formula  theory  remark  height of the Sb atom above the sheet's outer atomic plane (charge +1) [Å]  Bader charge of the Sb atom (charge +1) [e]  net spin moment (charge 0) [μB]  distance from the Sb atom to its nearest neighbour, Se (charge 0) [Å]  height of the Sb atom above the sheet's outer atomic plane (charge 0) [Å]  Bader charge of the Sb atom (charge 0) [e]
an adatom of Sb on free-standing monolayer GaSe  DFT-HSE06  such sites, shapes and spins missed their lab check  2.36  0.51  3  4.22  3.61  0.02